DFT results

According to r2SCAN+rVV10, Ba2SnBiAs (space group P21/m) (at 300 K) has a wavenumber below which vibrational modes carry 50% of the heat current of 20 cm-1 and a wavenumber below which vibrational modes carry 90% of the heat current of 81 cm-1. According to r2SCAN+U, ScWO4 (space group Cmmm) (at 300 K) has a median vg (heat carriers, highest-κ direction) of 3.3 km s⁻¹ and a median lifetime of phonons carrying heat along the best-conducting direction of 7.8 ps.